First-principles data

1. Zr₃Ga₂ in P4/mbm, No. 127: DFT (PBE) (remark: doubtful: it includes the strain energy of another functional's geometry) E_form -0.54 eV/atom
2. Sn2GeSeTe2 in P3m1, (11-20) surface, 6.4 Å film: DFT (PBEsol) surface energy γ 0.43 J/m^2
3. InGa2As3 in P3m1, (11-20) surface, 6.2 Å film: DFT (PBEsol) surface energy γ 0.64 J/m^2
4. (001) Ru₃Co surface in C2/m, No. 12, 9.1 Å film: DFT (PBEsol) vacuum work function 4.91 eV